Q: What does transition-state theory on r2SCAN+rVV10 give for MoO2Cl2 adsorbed on a full inhibitor layer of C6H6 (bound by C6H6 → C6H5* + ½ H2; 2.6 per nm²), less one molecule per cell, on clean Mo(110) surface (1.54 nm² periodic slab, gas held at 10 Pa) (remark: not checked against measurements; with estimated vibrations)?
A: The log10 of the equilibrium fractional coverage by the intact molecule at 400 °C, ignoring reactions is 0.0.

Q: What does r2SCAN ΔSCF on r2SCAN+rVV10 geometries give for a C atom (bonded to 3 H and C) of intact adsorbed EtCOOH on a-Al₂O₃ with OH coverage of 7.2 nm⁻² (coverage 0.90 × 10¹⁴ cm⁻²) (remark: one small patch, and a learned potential made the glass; the surface is metastable, as it has a lower form)?
A: The BE(C 1s) relative to E_vac of the surface prior to adsorption (single-line experimental calibration) is 290.56 eV.

Q: What does HSE06 hybrid DFT give for interstitial Si in 3C-SiC [F-43m] (3C polytype, charge +1, spin 1/2, about Cs symmetry, nucleus: C with 4 Si at 1.85 to 1.90 Å, 4.25 Å from the atom with the most spin, mean of 2 alike) (remark: this charge is never the stable one; the state is in doubt)?
A: The isotropic HFCC for ¹³C is 32.6 MHz, the axial component b of the carbon-13 hyperfine tensor (A∥ = a + 2b) is 1.95 MHz, the local spin population from Voronoi analysis is 0.022 electrons, the integrated s spin density inside the atomic PAW sphere is 0.005 electrons and the net p-electron spin within the atom's projector augmented-wave sphere is 0.011 electrons.

Q: What does rev-vdW-DF2 give for adsorbed layer of N atoms on Co/Si-terminated CoSi₂(110) (A = 1.21 nm²) (remark: the surface itself rearranges)?
A: The work function at a coverage of 4.9 per nm² is 5.10 eV, the q_Bader per adsorbate (average, 4.9 nm⁻²) is -2.00 e, the work function at a coverage of 15.7 per nm² is 5.64 eV and the q_Bader per adsorbate (average, 15.7 nm⁻²) is -1.99 e.

Q: What does DFT-LDA give for Pca2₁ Hf₀.₂₅Zr₀.₇₅O₂ (0 GPa, one Zr₂₄Hf₈O₆₄ quasirandom supercell, spatially uniform +P to −P switching, cross-plane oxygen motion through Pbcm) (remark: not checked against measurements)?
A: The barrier height for polarization switching is 139.5 meV per formula unit and the P_s along c (ΔP/2) is 66.4 μC cm⁻².

Q: What does PBEsol on r2SCAN+rVV10 geometries give for Ga/Ta co-substituted anatase TiO₂ with 4 Ga and 4 Ta on the Ti sublattice per 8 f.u. (stress-free P2/c cell, most stable atomic arrangement found, axes from the ideal anatase unit cell (a ≤ b)) (remark: not checked against measurements)?
A: The average Born effective charge of Ga along the a axis is 3.96 e, the average Born effective charge of Ga along the b axis is 3.96 e, the mean cc component of the Born effective charge tensor of Ga is 3.57 e, the average Born effective charge of Ta along the a axis is 5.80 e, the average Born effective charge of Ta along the b axis is 5.80 e and the mean cc component of the Born effective charge tensor of Ta is 5.84 e.

Task: estimate the ωB97M(2)//PBE0-D3(BJ) result for the gas-phase reaction SiMe3(NiPr2) → SiMe3(NHiPr) + propene (remark: not checked against measurements).
Answer: enthalpy of reaction at 298 K 55.9 kJ/mol

Q: What does r2SCAN meta-GGA give for an O atom (bonded to 2 In and 1 Ga; 3.22 Å from the defect) at an O vacancy (charge +2; the missing O was bonded to 2 In and 1 Ga; nearest metals In at 2.5 Å, In at 2.6 Å, Ga at 2.6 Å, Ga at 3.2 Å and Zn at 3.2 Å) in InGaZnO₄ quenched into the amorphous state at 3 K ps⁻¹ (remark: not checked against measurements; a learned potential made the glass; without the cell's charged background, about 0.2 eV higher per unit of positive charge; with the core hole its sign may differ)?
A: The initial-state O 1s core-level shift (CLS) from the mean O binding energy in the defect-free film is 0.12 eV and the initial-state oxygen 1s core-electron binding energy minus that of the same atom without the defect is -0.12 eV.

Q: What does B2GP-PLYP-D3(BJ)//ωB97X-D3(BJ) give for Fe(C₄H₆)(CO)₃ → Fe(C₄H₆)(CO)₂ + CO (gas phase) (ligand: butadiene) (remark: not checked against measurements; the double hybrid and the other functionals disagree; a ground state's spin is unsure; spin-contaminated)?
A: The bond dissociation energy D_0 is 3.44 eV.

Q: What does PBEsol + Boltzmann transport with electron-phonon scattering give for ZrAs [No. 225] (remark: the same calculation in r2SCAN missed its lab check on Hall coefficients for a constant mean free path; the lattice has imaginary phonons at 295 K in one or more functionals; the phonons aren't converged)?
A: The ordinary Hall coefficient R_0 in the weak-field limit at 295 K (negative for electron-like carriers) is -1.85 ×10⁻¹⁰ m³/C and the phonon-limited Hall mobility μ_H at 295 K is 4.9 cm2/V·s.

Task: estimate the scalar-relativistic LDA result for the isolated neutral Lu–Os diatomic system (lowest-lying state found, measured from the free-atom dissociation limit) (remark: not checked against measurements).
Answer: interatomic potential energy U(r) at r = 0.45 Å 7136.6 eV, interatomic potential energy U(r) at r = 0.5 Å 5014.5 eV, interatomic potential energy U(r) at r = 0.6 Å 2539.0 eV, interatomic potential energy U(r) at r = 0.7 Å 1359.7 eV, interatomic potential energy U(r) at r = 0.8 Å 762.3 eV and interatomic potential energy U(r) at r = 0.9 Å 437.2 eV

Task: estimate the harmonic transition-state theory on RPBE//rev-vdW-DF2 result for CH₃CHCHC* → CH₂CHCHC* + H* on the Si-terminated tetragonal WSi₂(112) surface (remark: the surface itself rearranges).
Answer: log10 of the backward rate constant in site⁻¹ s⁻¹ at 300 °C and unit coverages 0.1